First-principles data

Ca6SnO8 [Fm-3m], lithium atom occupying a calcium lattice site, in the growth that favours it most by r2SCAN with HSE06 band edges => formation energy with Fermi level at valence band top (charge +2) 1.03 eV, formation energy with Fermi level at valence band top (charge 0) 1.86 eV, formation energy with Fermi level at valence band top (charge -1) 2.95 eV